| compound | system | functional | remark | ΔE$_B$(Zn 2p3/2) relative to the substrate line [eV] | Zn 2p3/2 CLS in the initial-state approximation, relative to the substrate peak [eV] | core-hole screening contribution to the Zn 2p3/2 BE shift relative to the substrate signal [eV] |
|---|---|---|---|---|---|---|
| a-InGaZnO$_4$ (6.9 OH/nm²) | surface Zn atom (bonded to 3 O, and to Cl of the adsorbate; 0.8 Å below the adsorbate-free surface's top heavy atom) beside intact adsorbed AlMe2Cl, surface coverage 0.86 nm⁻² | r2SCAN ΔSCF on r2SCAN+rVV10 geometries | its lab check passed, but had no case like this; one small patch, and a learned potential made the glass; the surface is metastable, as it has a lower form; a bond of the surface opens | 0.69 | 0.44 | 0.25 |